First-principles data

compound; symmetry; case; theory; remark; result
LaPdZn2Si; Imm2; (010) surface, 8.6 Å film; HISS; -; calculated band gap 0.00 eV
beta-diniobium carbide; P-31m, trigonal; Lu incorporated on the Nb sublattice (Lu_Nb), 1/18 substitution; r2SCAN meta-GGA; -; "lattice constant a 5.453 Å; lattice constant c 4.982 Å; mean distance from the doped site to its 3 nearest neighbours 2.313 Å; change in volume per atom 1.540 %"
La3Pt4Zn4; C2/m; neutral La vacancy (12-fold site), 33-atom cell; r2SCAN meta-GGA; -; "mean outward shift of the defect site's first shell of neighbours -0.088 Å; largest shift of a host atom 0.287 Å"
Y3Rh2Au3; -; (10-10) film, about 12 Å thick (on the ordered crystal's own axes); HISS; -; density of states within about 0.2 eV of the Fermi level 0.346 states/eV per atom
Mo3 Te4; R-3, rhombohedral; Bi incorporated on the Mo sublattice (Bi_Mo), 1/12 substitution; vdW-DF2; doubtful: it includes the strain energy of another functional's geometry; substitution energy 2.28 eV
Cu2 Ge2 Np1; I4/mmm, tetragonal; Ni incorporated on the Cu sublattice (Ni_Cu), 1/10 substitution; DFT-LDA; -; "density of states within about 0.4 eV of the Fermi level 1.582 states/eV per atom; spin polarisation near the Fermi level 81.42 %; net spin moment of the cell 18.85 μB; largest spin moment on one atom 3.511 μB"
Ba1 Sc1 Zn2; P4/mmm, tetragonal; (110) face, t_film = 10.0 Å; GGA-PBEsol; -; surface energy 0.71 J/m2
Ag4Al3; Immm; neutral Ag vacancy (next to 6 Ag and 6 Al), 35-atom cell, Ag-rich; r2SCAN meta-GGA; -; formation energy 0.77 eV